First-principles data

Q: What does PBEsol on r²SCAN geometries give for the recoil ejection of F from the surface of hydrogen-terminated silicon (111) surface (one H per topmost atom) after replacing 2.6 hydrogen atoms per square nanometer with fluorine (primary knock-on atom F in the topmost position, 1 F–Si bond to the slab, directed along the normal toward vacuum, 1.15 nm² cell, 0 K) (remark: the same calculation in r2SCAN missed its lab check on differences between elements' cohesive energies)?
A: The energy cost of removing a neutral fluorine atom with all atomic positions fixed is 6.17 eV.